Task: estimate the HSE06 result for the (11-20) face of MgLu$_{2}$TiO$_{6}$ in R-3, #148 (8.1 Å film).
Answer: theoretical lowest direct bandgap 4.980 eV

Q: What does rVV10 give for ZrPt$_{5}$As in P4/mmm, #123?
A: The density of states N(E) averaged over approximately E$_{F}$ ± 0.4 eV is 0.432 states/eV per atom.

Q: What does r2SCAN give for Co$_{7}$Ga$_{3}$ in C2/m, #12 (remark: doubtful; without LO-TO splitting)?
A: The highest phonon wavenumber at q = 0 (without LO–TO splitting) is 274 cm⁻¹.

Q: What does r²SCAN+rVV10 give for Al substituting for Co in TiMnCo4 in F-43m (1 in 16) (remark: doubtful)?
A: The density of states N(E) averaged over approximately E$_{F}$ ± 0.4 eV is 0.861 states/eV per atom, the spin polarization ratio near the Fermi energy is -44.83 %, the net spin magnetisation per cell is 35.72 Bohr magnetons and the maximum spin magnetic moment on a single atom is 3.786 Bohr magnetons.

Task: estimate the revTPSS result for Cu substituting for Pt (site 2 of 3) in Sr2Pt4Zn3Al in P-4m2 (25% Cu).
Answer: density of states N(E) averaged over approximately E$_{F}$ ± 0.4 eV 0.414 states/eV per atom

Task: estimate the MACE-MPA-0 (machine-learned potential) result for BaMnP$_{2}$S$_{8}$ in P-3, #147 (remark: without LO-TO splitting).
Answer: highest phonon wavenumber at q = 0 (without LO–TO splitting) 494 cm⁻¹

Task: estimate the r2SCAN result for niobium(IV) carbide in P6$_{3}$/mmc, #194.
Answer: unit cell dimension a 3.151 Å and unit-cell parameter c 15.68 Å

Task: estimate the PET-OMat-S (machine-learned potential) result for the (10-10) surface of Ti2Cu3Si in P63/mmc (8.4 Å film).
Answer: specific surface energy 1.87 J/m²

Q: What does HSE12s give for the (100) face of YZnRhGe$_{2}$ in I-4m2, #119 (4.0 Å film) (remark: doubtful: it includes the strain energy of another functional's geometry)?
A: The specific surface energy is 1.32 J/m².

Q: What does PBEsol+D3(BJ) give for the (010) surface of In3Al2P3Sb2 in Cm (8.4 Å film)?
A: The E$_{vac}$ − E$_{VBM}$ is 5.16 eV.

Task: estimate the r²SCAN+SOC result for TiRuRhAl in F-43m, #216.
Answer: density of states N(E) averaged over approximately E$_{F}$ ± 0.4 eV 0.126 states/eV per atom

Q: What does rVV10 give for Mg$_{2}$BrI$_{3}$ in Pm, #6?
A: The electron band mass is 0.25 m_e.